Simulation summary

* orthorhombic silicon carbide (SiC) (No. 38), neutral interstitial H, +3% biaxial strain in the (001) plane (ordered crystal's axes), 32-atom supercell, Si-rich conditions: PBE (remark: doubtful: it includes the strain energy of another functional's geometry) E_f 1.20 eV
* In7Te10 (R32), neutral Te vacancy (site 5 of 5), 34-atom cell, In-rich: PBEsol E_f 1.27 eV